Simulation summary

C1 Hf2 Sb1 (P63/mmc, #194), (11-20) slab, 6.8 Å film by DFT (r2SCAN) => mean distance to the nearest neighbour 2.368 Å, distance between the film's outermost nuclei 5.674 Å, shortest distance between two atoms 2.169 Å
At1 F1 Ra1 (P4/nmm, #129), (100) slab, 9.6 Å film by hybrid DFT (HSE06) => mean distance to the nearest neighbour 2.998 Å, distance between the film's outermost nuclei 7.668 Å, shortest distance between two atoms 2.623 Å
Mo4 Si3 V1 (I4/mcm, #140), (101) slab, 6.4 Å film by DFT (r2SCAN) => mean distance to the nearest neighbour 2.507 Å, distance between the film's outermost nuclei 5.303 Å, shortest distance between two atoms 2.412 Å
Mg6Sn5Bi (Immm), (001) surface, 21.7 Å film by DFT (r2SCAN) => mean distance to the nearest neighbour 3.126 Å, distance between the film's outermost nuclei 19.35 Å, shortest distance between two atoms 3.087 Å
MgPd2As, (001) film, about 8 Å thick (on the ordered crystal's own axes), with Zn for the outermost Mg by DFT (PBEsol) => mean distance to the nearest neighbour 2.514 Å, height between the outermost atoms 7.316 Å, distance from a replaced site to the nearest atom of the rest of the film 2.624 Å
CaPdBN (P4/nmm), (100) surface, 13.1 Å film by DFT (r2SCAN) => mean distance to the nearest neighbour 1.831 Å, distance between the film's outermost nuclei 11.36 Å, shortest distance between two atoms 1.329 Å
HfTi2C (Cmmm), (100) surface, 4.6 Å film by DFT (r2SCAN) => mean distance to the nearest neighbour 2.129 Å, distance between the film's outermost nuclei 2.678 Å, shortest distance between two atoms 2.082 Å
Cr4SnS8 (F-43m), (001) surface, 5.0 Å film by DFT (r2SCAN) => mean distance to the nearest neighbour 2.350 Å, distance between the film's outermost nuclei 2.799 Å, shortest distance between two atoms 2.293 Å
tetragonal TlS (I4/mcm), (101) surface, 5.1 Å film by DFT (r2SCAN) => mean distance to the nearest neighbour 2.692 Å, distance between the film's outermost nuclei 4.235 Å, shortest distance between two atoms 2.528 Å
Ge2 La1 Pt1 Rh1, (100)-oriented film, about 8 Å thick (on the ordered crystal's own axes), with Ni for the outermost Pt by DFT (PBEsol) => mean distance to the nearest neighbour 2.541 Å, height between the outermost atoms 6.709 Å, distance from a replaced site to the nearest atom of the rest of the film 2.314 Å
Fe2PdAl2B2 (Cmmm), (100) surface, 7.2 Å film by DFT (r2SCAN) => mean distance to the nearest neighbour 2.104 Å, distance between the film's outermost nuclei 5.886 Å, shortest distance between two atoms 1.739 Å
Al1 In1 Zr2 (I4/mmm, #139), (100) slab, 8.6 Å film by DFT (r2SCAN) => mean distance to the nearest neighbour 3.026 Å, distance between the film's outermost nuclei 6.698 Å, shortest distance between two atoms 3.010 Å
YTaAl (P4/nmm), (100) surface, 10.1 Å film by DFT (r2SCAN) => mean distance to the nearest neighbour 2.836 Å, distance between the film's outermost nuclei 8.394 Å, shortest distance between two atoms 2.718 Å
Sb1 Se4 Ti1 (C2/m, #12), freestanding sheet, 3 layers by r2SCAN+D3(BJ) => mean distance to the nearest neighbour 2.595 Å, height between the outermost atoms 15.30 Å, mean spacing of the layers 6.080 Å
Mo1 Ni5 (P-62m, #189), (10-10) slab, 11.3 Å film by DFT (r2SCAN) => mean distance to the nearest neighbour 2.442 Å, distance between the film's outermost nuclei 9.999 Å, shortest distance between two atoms 2.392 Å
Al1 Y4 Zn3 (R-3m, #166), (10-10) slab, 5.8 Å film by DFT (r2SCAN) => mean distance to the nearest neighbour 2.927 Å, distance between the film's outermost nuclei 4.286 Å, shortest distance between two atoms 2.833 Å